Computed values

Sc₄CS₃ in I4/mmm, #139
functional: DFT-PBEsol
volume: 16.0 Å^3/atom

BaVF₆ in R-3, #148
functional: DFT-r2SCAN
volume: 13.8 Å^3/atom

chromium selenide bromide in Pmmn, #59
functional: r²SCAN+rVV10
volume: 23.6 Å^3/atom

germanium carbide in P-6m2, #187
functional: r²SCAN+D3(BJ)
volume: 12.0 Å^3/atom